DFT results

- Ca1 O6 Os1 Rb2 (#225): GGA-PBE atomic volume 15.3 Å³/atom
- Cs1 I5 Tl4 (#166): GGA-PBE atomic volume 47.9 Å³/atom
- As4 In2 Sr3 (#58): r²SCAN atomic volume 29.0 Å³/atom
- Ag1 Sb1 Se4 Sn2 (#166): HSEsol atomic volume 24.8 Å³/atom